Formula; Symmetry; System; Theory; Result
Co3CuGa4; P4/mmm; (001) surface; RPBE; adsorption energy of H by RPBE -0.12 eV
Ir6ZnGa5; Immm; (1 0 0) surface plane; RPBE; "adsorption energy of H by RPBE -0.53 eV; adsorption energy of OH by RPBE 0.34 eV; adsorption energy of H less that of OH by RPBE -0.87 eV"